Formula & Space group & Theory & Result \\
\hline
Cr$_3$Li$_5$O$_{16}$P$_4$ & P1 & r²SCAN+U & average Bader volume per Li atom 3.2 Å³; average Bader volume per Cr atom 10.6 Å³; average Bader volume per P atom 2.8 Å³; average Bader volume per O atom 14.9 Å³ \\
NbRh5 & Cmmm & r2SCAN meta-GGA & average Bader volume per Nb atom 11.6 Å³; average Bader volume per Rh atom 14.8 Å³ \\
MnCuAu2 & Pmmn & r2SCAN meta-GGA & average Bader volume per Mn atom 10.8 Å³; average Bader volume per Cu atom 11.9 Å³; average Bader volume per Au atom 19.5 Å³ \\
Cs$_3$Sb$_2$ScTe$_6$ & C2/m & r²SCAN+rVV10 & average Bader volume per Cs atom 39.8 Å³; average Bader volume per Sc atom 12.3 Å³; average Bader volume per Sb atom 25.4 Å³; average Bader volume per Te atom 45.1 Å³ \\
CoNi$_5$Zn$_4$ & P4/mmm & r2SCAN meta-GGA & average Bader volume per Co atom 10.7 Å³; average Bader volume per Ni atom 11.8 Å³; average Bader volume per Zn atom 11.1 Å³ \\
Ca6Ag5In & Cmmm & r2SCAN meta-GGA & average Bader volume per Ca atom 15.2 Å³; average Bader volume per Ag atom 35.4 Å³; average Bader volume per In atom 39.2 Å³ \\
CrHfSb$_4$ & Cm & r2SCAN meta-GGA & average Bader volume per Hf atom 15.3 Å³; average Bader volume per Cr atom 13.7 Å³; average Bader volume per Sb atom 28.8 Å³ \\
Ca6Pd2AuN & P21/c & r2SCAN meta-GGA & average Bader volume per Ca atom 15.7 Å³; average Bader volume per Pd atom 45.0 Å³; average Bader volume per Au atom 43.8 Å³; average Bader volume per N atom 21.7 Å³ \\
Rb2NaBr3 & C2/c & r²SCAN+rVV10 & average Bader volume per Rb atom 28.7 Å³; average Bader volume per Na atom 10.9 Å³; average Bader volume per Br atom 47.5 Å³ \\
Co$_2$GaZr$_2$ & Immm & r2SCAN meta-GGA & average Bader volume per Zr atom 14.8 Å³; average Bader volume per Co atom 16.6 Å³; average Bader volume per Ga atom 17.2 Å³ \\
CuGa$_2$Se$_4$ & P$\bar{4}$2m & r2SCAN meta-GGA & average Bader volume per Cu atom 15.0 Å³; average Bader volume per Ga atom 14.4 Å³; average Bader volume per Se atom 30.0 Å³ \\
Au$_2$Ca$_5$Cu & Pbam & r2SCAN meta-GGA & average Bader volume per Ca atom 16.7 Å³; average Bader volume per Cu atom 45.3 Å³; average Bader volume per Au atom 47.3 Å³ \\